Calculated properties

Calculations on a Zn atom (bonded to 4 O; 3.96 Å from the defect) at an O vacancy (charge +2; the missing O was bonded to 2 In and 1 Zn; nearest metals In at 2.0 Å, In at 2.1 Å, Zn at 2.8 Å, Zn at 3.5 Å and Ga at 3.6 Å) in InGaZnO4 (amorphous) with DFT-r2SCAN (remark: not checked against measurements; a learned potential made the glass; includes a lasting rearrangement of the glass; without the cell's charged background, about 0.2 eV higher per unit of positive charge; with the core hole its sign may differ) yield a Zn 1s XPS binding energy shift (initial-state approximation) referenced to the mean of all Zn sites in the defect-free film of 0.12 eV and a ΔE_B(Zn 1s, initial state) with respect to the same site in the defect-free cell of 0.10 eV.